Computed values

## Heusler AlCo2Ta, bismuth incorporated on the tantalum sublattice, 1 out of 8
MS-PBEl results
average DOS within approximately ±0.4 eV of the Fermi level: 0.243 states/eV per atom
spin polarization near the Fermi level: 90.98 %
total spin magnetic moment of the cell: 16 Bohr magnetons
largest on-site spin moment: 1.197 Bohr magnetons